Calculated properties

* cubic NbNi₆Ga(100) slab [#221], non-spin-polarized: r2SCAN surface energy γ 2.41 J/m²
* monoclinic As₂TeSe₂ [#12]: r2SCAN+rVV10 magnetic moment per atom 0.00 Bohr magnetons per atom